First-principles data

[r2SCAN+rVV10] wurtzite AlN alloyed with Mg and Sn at 12.5% and 12.5% of the cation sites, respectively, 0 GPa, Al36Mg6Sn6N48 quasirandom supercell, single configuration: volume per cation = 22.33 Å³, ratio of lattice constants c/a = 1.597, average internal structural parameter u = 0.3827